Computed values

Compound & Space group & System & Method & Remark & Density of electronic states g(E) within roughly 0.4 eV on either side of the Fermi level [states/eV per atom] \\
\hline
CuSe & Cmcm & Se-site Br (4-fold site), 1 of 18 replaced & r²SCAN & - & 0.417 \\
Al2Ga2La & I4/mmm & Al-site Ge, dopant: Ge, 25% & r²SCAN & - & 0.426 \\
In5RhYb & P4/mmm & Yb-site La, 1 of 4 replaced & r²SCAN & doubtful & 1.071 \\
A15 IrNb3 & - & Ir-site Al, 1 of 8 replaced & HSE06 & - & 0.525 \\